In the lab, PtAl (P213) shows a formation enthalpy of -47.95 kcal/mol (298 K). DFT-LDA predicts that B2 PtAl in Pm-3m, cubic has a formation energy of -0.97 eV per atom.
Experiment gives bulk Si3N4 (amorphous) a band gap of 5.0 eV (approximate value). PBEsol+D3(BJ) gives a (0001) slab of β-Si3N4 (7.3 Å film) a calculated band gap of 1.78 eV.
HSE06@PBE predicts that S substituting for Se (next to 1 Bi and 2 Sb) in a sheet of BiSbSe2Te (1 in 8) (remark: doubtful) has an ionization potential of 5.76 eV.
GGA-PBEsol gives SrPbSiGeO6 in Pmmm a density of 7.688 g/cm³, a mean distance to the nearest neighbour of 2.005 Å, a lattice constant a of 3.775 Å, a lattice constant b of 5.298 Å, a lattice constant c of 5.309 Å and a mean distance from Ge to its 6 nearest neighbours of 1.916 Å.